amorphous InGaZnO₄, In atom (with a share of the trapped electrons; neighbours O at 2.10, 2.14, 2.17 and 2.38 Å; nearest metal In at 2.80 Å; 2.7 Å from the defect) at interstitial H (charge -1; as a hydroxyl; nearest metals Zn at 2.2 Å, Ga at 2.4 Å, Ga at 2.6 Å, In at 2.7 Å and Ga at 3.1 Å) by r²SCAN (remark: not checked against measurements; a learned potential made the glass; the structure isn't a minimum in HSE06; metals trap two of the electrons, and in HSE06 such forms are almost never as stable as charge +1; includes a lasting rearrangement of the glass; without the cell's charged background, about 0.2 eV higher per unit of positive charge; with the core hole its sign may differ) => ΔE_B(In 1s, initial state) with respect to the pristine-film In average 0.13 eV, initial-state In 1s core-level binding energy shift relative to the same atom in the defect-free structure 0.28 eV
amorphous ternary oxide containing indium and gallium in a mole ratio of 1 to 1, In atom (bonded to 6 O; 3.45 Å from the defect) at an O vacancy holding two H (charge 0; as two H on metals; the missing O was bonded to 1 In and 2 Ga; nearest metals Ga at 1.8 Å, In at 2.1 Å, Ga at 2.9 Å, Ga at 3.0 Å and Ga at 3.3 Å) by r²SCAN (remark: not checked against measurements; a learned potential made the glass; includes a lasting rearrangement of the glass; with the core hole its sign may differ) => ΔE_B(In 1s, initial state) with respect to the pristine-film In average -0.24 eV, initial-state In 1s core-level binding energy shift relative to the same atom in the defect-free structure -0.01 eV
amorphous In-Ga-Zn oxide (In:Ga:Zn = 4:2:3), In atom (bonded to 4 O; 3.08 Å from the defect) at an O vacancy holding two H (charge +2; as one H on metal and a hydroxyl; the missing O was bonded to 1 In, 1 Ga and 2 Zn; nearest metals Ga at 1.8 Å, Zn at 2.1 Å, In at 2.5 Å, Zn at 2.9 Å and Zn at 3.5 Å) by r²SCAN (remark: not checked against measurements; a learned potential made the glass; without the cell's charged background, about 0.2 eV higher per unit of positive charge; with the core hole its sign may differ) => ΔE_B(In 1s, initial state) with respect to the pristine-film In average 0.50 eV, initial-state In 1s core-level binding energy shift relative to the same atom in the defect-free structure 0.42 eV
amorphous indium gallium zinc oxide with an atomic ratio of In:Ga:Zn = 2:1:3, In atom (bonded to 6 O; 3.07 Å from the defect) at interstitial H (charge -1; as H on metal; nearest metals Zn at 1.6 Å, Zn at 1.9 Å, Zn at 2.8 Å, Zn at 3.0 Å and In at 3.1 Å) by r²SCAN (remark: not checked against measurements; a learned potential made the glass; the structure isn't a minimum in HSE06; usually not the lowest form at this charge; without the cell's charged background, about 0.2 eV higher per unit of positive charge; with the core hole its sign may differ) => ΔE_B(In 1s, initial state) with respect to the pristine-film In average 0.47 eV, initial-state In 1s core-level binding energy shift relative to the same atom in the defect-free structure 0.05 eV
amorphous indium gallium zinc oxide with an atomic ratio of In:Ga:Zn = 5:1:3, In atom (bonded to 6 O; 3.37 Å from the defect) at interstitial H (charge +1; as a hydroxyl; nearest metals In at 2.3 Å, In at 2.5 Å, In at 2.6 Å, Ga at 2.6 Å and In at 3.2 Å) by r²SCAN (remark: not checked against measurements; a learned potential made the glass; without the cell's charged background, about 0.2 eV higher per unit of positive charge; with the core hole its sign may differ) => ΔE_B(In 1s, initial state) with respect to the pristine-film In average 0.07 eV, initial-state In 1s core-level binding energy shift relative to the same atom in the defect-free structure 0.09 eV
amorphous ternary oxide containing indium and zinc in a mole ratio of 1 to 2, In atom (bonded to 5 O; 3.78 Å from the defect) at interstitial H (charge -1; as H on metal; nearest metals Zn at 1.7 Å, Zn at 1.8 Å, In at 2.1 Å, Zn at 3.1 Å and Zn at 3.7 Å) by r²SCAN (remark: not checked against measurements; a learned potential made the glass; usually not the lowest form at this charge; without the cell's charged background, about 0.2 eV higher per unit of positive charge; with the core hole its sign may differ) => ΔE_B(In 1s, initial state) with respect to the pristine-film In average 0.25 eV, initial-state In 1s core-level binding energy shift relative to the same atom in the defect-free structure 0.01 eV
amorphous ternary oxide containing indium and gallium in a mole ratio of 3 to 1, In atom (bonded to 6 O; to 5 O without the defect; 3.67 Å from the defect) at interstitial H (charge -1; as H on metal; nearest metals In at 1.8 Å, In at 2.1 Å, In at 3.1 Å, In at 3.5 Å and In at 3.7 Å) by r²SCAN (remark: not checked against measurements; a learned potential made the glass; usually not the lowest form at this charge; without the cell's charged background, about 0.2 eV higher per unit of positive charge; with the core hole its sign may differ) => ΔE_B(In 1s, initial state) with respect to the pristine-film In average 0.02 eV, initial-state In 1s core-level binding energy shift relative to the same atom in the defect-free structure -0.34 eV
amorphous In-Ga-Zn oxide (In:Ga:Zn = 3:1:2), In atom (bonded to 5 O; 2.90 Å from the defect) at interstitial H (charge +1; as a hydroxyl; nearest metals Zn at 2.5 Å, Ga at 2.5 Å, In at 2.6 Å, In at 2.8 Å and In at 2.9 Å) by r²SCAN (remark: not checked against measurements; a learned potential made the glass; without the cell's charged background, about 0.2 eV higher per unit of positive charge; with the core hole its sign may differ) => ΔE_B(In 1s, initial state) with respect to the pristine-film In average 0.21 eV, initial-state In 1s core-level binding energy shift relative to the same atom in the defect-free structure 0.26 eV
amorphous In₂O₃, In atom (bonded to 6 O; 3.97 Å from the defect) at an O vacancy holding one H (charge +1; as H on metal; the missing O was bonded to 3 In; nearest metals In at 1.9 Å, In at 2.0 Å, In at 2.9 Å, In at 3.6 Å and In at 3.7 Å) by r²SCAN (remark: not checked against measurements; a learned potential made the glass; without the cell's charged background, about 0.2 eV higher per unit of positive charge; with the core hole its sign may differ) => ΔE_B(In 1s, initial state) with respect to the pristine-film In average -0.35 eV, initial-state In 1s core-level binding energy shift relative to the same atom in the defect-free structure 0.10 eV
amorphous indium gallium zinc oxide with an atomic ratio of In:Ga:Zn = 2:1:1, In atom (bonded to 4 O; 3.79 Å from the defect) at an O vacancy (charge +2; the missing O was bonded to 2 In, 1 Ga and 1 Zn; nearest metals Zn at 2.2 Å, Ga at 2.4 Å, In at 2.4 Å, In at 2.6 Å and Zn at 3.5 Å) by r²SCAN (remark: not checked against measurements; a learned potential made the glass; without the cell's charged background, about 0.2 eV higher per unit of positive charge; with the core hole its sign may differ) => ΔE_B(In 1s, initial state) with respect to the pristine-film In average 0.18 eV, initial-state In 1s core-level binding energy shift relative to the same atom in the defect-free structure -0.01 eV
amorphous indium gallium zinc oxide with an atomic ratio of In:Ga:Zn = 5:1:6, In atom (with a share of the trapped electrons; neighbours O at 2.14, 2.27, 2.34 and 2.42 Å; nearest metal Zn at 2.84 Å; 1.57 Å from the defect) at an O vacancy holding one H (charge -1; as H on metal; the missing O was bonded to 2 In and 2 Zn; nearest metals In at 1.6 Å, In at 1.9 Å, In at 2.5 Å, Zn at 2.5 Å and Zn at 2.8 Å) by r²SCAN (remark: not checked against measurements; a learned potential made the glass; it may ionize in a larger cell; metals trap two of the electrons, and in HSE06 such forms are almost never as stable as charge +1; includes a lasting rearrangement of the glass; without the cell's charged background, about 0.2 eV higher per unit of positive charge; with the core hole its sign may differ) => ΔE_B(In 1s, initial state) with respect to the pristine-film In average 0.63 eV, initial-state In 1s core-level binding energy shift relative to the same atom in the defect-free structure 0.46 eV
amorphous indium gallium zinc oxide with an atomic ratio of In:Ga:Zn = 10:1:1, In atom (bonded to 5 O; to 4 O without the defect; 2.90 Å from the defect) at interstitial H (charge -1; as a hydroxyl; nearest metals In at 2.6 Å, In at 2.6 Å, In at 2.8 Å, In at 2.9 Å and In at 3.0 Å) by r²SCAN (remark: not checked against measurements; a learned potential made the glass; it may ionize in a larger cell; metals trap two of the electrons, and in HSE06 such forms are almost never as stable as charge +1; includes a lasting rearrangement of the glass; without the cell's charged background, about 0.2 eV higher per unit of positive charge; with the core hole its sign may differ) => ΔE_B(In 1s, initial state) with respect to the pristine-film In average 0.00 eV, initial-state In 1s core-level binding energy shift relative to the same atom in the defect-free structure -0.63 eV
amorphous ternary oxide containing indium and zinc in a mole ratio of 5 to 1, In atom (with a share of the trapped electrons; neighbours O at 2.10, 2.19, 2.32, 2.34 and 2.47 Å; nearest metal In at 2.84 Å; 2.22 Å from the defect) at an O vacancy (charge 0; the missing O was bonded to 4 In; nearest metals In at 2.1 Å, In at 2.2 Å, In at 2.6 Å, In at 2.7 Å and Zn at 3.3 Å) by r²SCAN (remark: not checked against measurements; a learned potential made the glass; the structure isn't a minimum in HSE06; with the core hole its sign may differ) => ΔE_B(In 1s, initial state) with respect to the pristine-film In average 0.34 eV, initial-state In 1s core-level binding energy shift relative to the same atom in the defect-free structure 0.21 eV
amorphous ternary oxide containing indium and zinc in a mole ratio of 2 to 1, In atom (bonded to 4 O and 1 H; to 6 O without the defect; 2.12 Å from the defect) at an O vacancy holding one H (charge +1; as H on metal; the missing O was bonded to 3 In; nearest metals In at 1.8 Å, In at 2.1 Å, In at 3.5 Å, In at 3.6 Å and In at 3.6 Å) by r²SCAN (remark: not checked against measurements; a learned potential made the glass; includes a lasting rearrangement of the glass; without the cell's charged background, about 0.2 eV higher per unit of positive charge; with the core hole its sign may differ) => ΔE_B(In 1s, initial state) with respect to the pristine-film In average 0.37 eV, initial-state In 1s core-level binding energy shift relative to the same atom in the defect-free structure 0.77 eV
amorphous In-Ga-Zn oxide (In:Ga:Zn = 2:1:2), In atom (bonded to 6 O; 3.39 Å from the defect) at an O vacancy (charge 0; the missing O was bonded to 1 In, 1 Ga and 1 Zn; nearest metals Zn at 1.7 Å, In at 1.8 Å, Ga at 2.4 Å, Zn at 2.9 Å and In at 3.2 Å) by r²SCAN (remark: not checked against measurements; a learned potential made the glass; with the core hole its sign may differ) => ΔE_B(In 1s, initial state) with respect to the pristine-film In average 0.13 eV, initial-state In 1s core-level binding energy shift relative to the same atom in the defect-free structure 0.08 eV
amorphous In-Ga oxide (In:Ga = 1:2), In atom (bonded to 6 O; to 5 O without the defect; 2.55 Å from the defect) at interstitial H (charge -1; as a hydroxyl; nearest metals Ga at 2.5 Å, In at 2.6 Å, Ga at 2.6 Å, In at 2.8 Å and Ga at 2.9 Å) by r²SCAN (remark: not checked against measurements; a learned potential made the glass; metals trap two of the electrons, and in HSE06 such forms are almost never as stable as charge +1; includes a lasting rearrangement of the glass; without the cell's charged background, about 0.2 eV higher per unit of positive charge; with the core hole its sign may differ) => ΔE_B(In 1s, initial state) with respect to the pristine-film In average -0.45 eV, initial-state In 1s core-level binding energy shift relative to the same atom in the defect-free structure -0.32 eV